Computed values

## dissociative ionization of gaseous La(SH) to La + SH⁺ + 2 e⁻ by electron impact
B2GP-PLYP-D3(BJ)//ωB97X-D3(BJ) results
remark: not checked against measurements; spin-contaminated; an atom's spin-orbit lowering may be too small
thermochemical threshold energy at 0 K: 14.20 eV

## gas-phase dissociative ionization e⁻ + GeMeI3 → GeI3 + CH3⁺ + 2 e⁻
r2SCAN-D4//ωB97X-D3(BJ) results
remark: not checked against measurements
thermochemical threshold energy at 0 K: 12.81 eV

## gas-phase ion-pair formation e⁻ + Ge(tBu)Cl3 → GeCl3⁻ + tBu⁺ + e⁻
PBE0-D3(BJ)//ωB97X-D3(BJ) results
remark: not checked against measurements
thermochemical threshold energy at 0 K: 5.96 eV

## gas-phase electron–TiCl3I collision process yielding the TiCl2I⁺ fragment ion, a neutral Cl atom and 2 free electrons
ωB97M-V//ωB97X-D3(BJ) results
remark: not checked against measurements
thermochemical threshold energy at 0 K: 12.57 eV